First-principles data

crystal & symmetry & system & method & remark & result \\
\hline
PtPd₂Tl & P4/mmm & (001) biaxial strain, ε = +0.8% & r2SCAN & - & density of states within about 0.2 eV of the Fermi level 0.768 states/eV per atom; mean Fermi velocity 3.704 10⁵ m/s; energy relative to the unstrained cell 0.632 meV/atom; mean in-plane stress, positive in tension 0.853 GPa \\
C₉H₉NO₂ & P1̄ & (001) biaxial strain, ε = -1.2% & r²SCAN+D3(BJ)-ATM & - & computed smallest direct gap 3.227 eV \\
PbAs2O6 & P-31m & - & PBEsol & - & energy of formation -1.38 eV/atom \\
Hf₄CdGaN₂ & P6̄m2 & - & r2SCAN & - & computed band gap 0.00 eV \\
InGa5AsP5 & P3m1 & - & r2SCAN & - & density 4.463 g/cm³; mean distance to the nearest neighbour 2.386 Å; lattice constant a 3.923 Å; lattice constant c 19.35 Å; mean distance from the P site to its 4 nearest neighbours 2.391 Å \\
CaYCo₂Si & Imm2 & - & PBEsol+DMFT & - & largest lasting moment of a d shell in the paramagnet 0.205 μB; largest instantaneous moment of a d shell 1.373 μB; mass enhancement of the quasiparticles 1.295 \\
HfTi₂S₄Se₂ & P3̄m1 & same cell size and shape as HfZr₂S₄Se₂ & LDA & - & computed band gap 0.23 eV \\
6H-Ba₄Ta₂O₉ & P6₃/m & at 4 GPa & LC-ωPBE & - & computed band gap 11.25 eV \\
Sc₂Se₂Te & Immm & - & mBJ & - & hole mass (harmonic mean over directions) 0.288 m_e \\
ZnPb₃S₃Se & Pmmm & - & r2SCAN & - & density 7.171 g/cm³; mean distance to the nearest neighbour 2.782 Å; lattice constant a 4.013 Å; lattice constant b 5.920 Å; lattice constant c 8.404 Å; mean distance from the Zn site to its 6 nearest neighbours 2.750 Å \\
MgBi2O4 & C2/m & at 1.5 GPa & r²SCAN0+SOC & - & computed smallest direct gap 4.314 eV \\
Ni₃Al₅ & C2/m & - & PET-OMat-S (machine-learned potential) & - & shear modulus (Hill average) 36.03 GPa; Young's modulus (Hill average) 97.53 GPa; Poisson's ratio (Hill average) 0.354; longitudinal speed of sound in a polycrystal 5.728 km/s; transverse speed of sound in a polycrystal 2.726 km/s; elastic Debye temperature 385.2 K \\
SiCl3 & R-3 & - & PET-OMat-S+D3(BJ) (machine-learned potential) & - & volume 29.4 Å³/atom \\
Ti₃VWN₅ & R3m & - & AM05 & - & density of states within about 0.2 eV of the Fermi level 0.496 states/eV per atom \\
C18H10S4 & P-1 & at 4 GPa & rVV10 & - & mean electron mass 0.72 m_e \\
oxovanadium(V) phosphate & P4/nmm & initial space group P4/nmm & HSE06 & doubtful: it relaxed to a cell whose proportions differ from the given one's by over 8% & elastic constant C33 9.81 GPa; elastic constant C44 6.69 GPa; Poisson's ratio (Hill average) 0.248; longitudinal speed of sound in a polycrystal 5.270 km/s; transverse speed of sound in a polycrystal 3.050 km/s; elastic Debye temperature 432.9 K \\